[GGA-PBEsol] CaLa2Zn6 (space group P6/mmm): volume = 21.5 Å^3/atom